DFT results

Crystal; Symmetry; Method; Result
Al2 C2 Ca1; P-3m1; PBEsol; "lowest optical-branch frequency at the BZ center (negative for an imaginary mode) 199.9 cm-1; ε_∞ (isotropic average) 9.112; coefficient of linear expansion at 300 K averaged over the three principal axes 7.676 ppm/K; linear thermal expansivity normal to the c-axis at 300 K 5.284 ppm/K; c-axis coefficient of thermal expansion (CTE) at 300 K 12.46 ppm/K; mode-averaged Grüneisen parameter at T = 300 K 1.269"
Ca4 Sc1 Se6 Y1; C2/m; r2SCAN+SOC; formation enthalpy -2.2 eV atom⁻¹